First-principles data

LDA gives Cu₃Ag₅ (P4/mmm, tetragonal) a density of states within about 0.2 eV of the Fermi level of 0.281 states/eV per atom.
LDA gives VO₃ (P6₃22, hexagonal) (remark: doubtful: the run may have ended in a false, metastable or unconverged electronic or spin state) a density of states within about 0.2 eV of the Fermi level of 0.807 states/eV per atom and a largest spin moment on one atom of 0.000 μB.
HSE03 predicts that In₂AuSrGe (I4mm, tetragonal) (-0.5% uniaxial strain along [110]) has a density of states within about 0.2 eV of the Fermi level of 0.228 states/eV per atom, an energy relative to the unstrained cell of 0.153 meV/atom and a uniaxial stress, positive in tension of -0.388 GPa.
HSE03 gives LaIr2B2N (I4/mmm) (+0.8% uniaxial strain along [001]) a density of states within about 0.2 eV of the Fermi level of 0.119 states/eV per atom, an energy relative to the unstrained cell of 0.598 meV/atom and a uniaxial stress, positive in tension of 2.081 GPa.
HSE06 predicts that L12 Ni₃Ge (remark: doubtful: the average over energy may be far from the value at the Fermi level itself, and can even change the other way) has a density of states within about 0.2 eV of the Fermi level of 0.354 states/eV per atom.
HSE06 predicts that AlLa₇ (Fm3̄m, cubic) has a density of states within about 0.2 eV of the Fermi level of 0.978 states/eV per atom.
LDA predicts that Ti3Pt2PdZn2Al (Amm2) has a density of states within about 0.2 eV of the Fermi level of 0.630 states/eV per atom.
HSE06 gives Ta2Ir (I4/mmm) a density of states within about 0.2 eV of the Fermi level of 0.675 states/eV per atom and a mean Fermi velocity of 6.321 10⁵ m/s.
HSE06 predicts that Hf2Sn (Cmmm) has a density of states within about 0.2 eV of the Fermi level of 0.492 states/eV per atom, a shear modulus (Hill average) of 55.93 GPa, a Young's modulus (Hill average) of 144.4 GPa, a Poisson's ratio (Hill average) of 0.291, a longitudinal speed of sound in a polycrystal of 3.950 km/s and a transverse speed of sound in a polycrystal of 2.144 km/s.
LDA predicts that ordered Ta₀.₅Nb₀.₅W (F4̄3m, cubic) (on the lattice of TaW2Mo) has a density of states within about 0.2 eV of the Fermi level of 0.590 states/eV per atom.
r2SCAN predicts that InPtRh₂ (I4/mmm, tetragonal) has a density of states within about 0.2 eV of the Fermi level of 1.269 states/eV per atom, a mean Fermi velocity of 2.189 10⁵ m/s, a Drude plasma energy (mean over directions) of 3.915 eV, a Drude plasma energy (in the basal plane) of 4.064 eV, a resistivity times mean free path, ρλ (mean over directions) of 9.351 10⁻¹⁶ Ω m² and a resistivity times mean free path, ρλ (in the basal plane) of 8.332 10⁻¹⁶ Ω m².
r2SCAN predicts that In₂Nb₅Ti (I4/mmm, tetragonal) has a density of states within about 0.2 eV of the Fermi level of 0.643 states/eV per atom.
SG4 predicts that Zn₃CuCa₂ (R3̄m, rhombohedral) has a density of states within about 0.2 eV of the Fermi level of 0.541 states/eV per atom.
r2SCAN gives ZnAgSr₂ (Amm2, orthorhombic) a density of states within about 0.2 eV of the Fermi level of 0.666 states/eV per atom and a mean Fermi velocity of 4.394 10⁵ m/s.
rev-vdW-DF2 predicts that PdSrBaSi (R3m, rhombohedral) has a density of states within about 0.2 eV of the Fermi level of 0.711 states/eV per atom.
MS2 predicts that NbVC₂ (R3̄m, rhombohedral) has a density of states within about 0.2 eV of the Fermi level of 0.429 states/eV per atom and a mean Fermi velocity of 4.955 10⁵ m/s.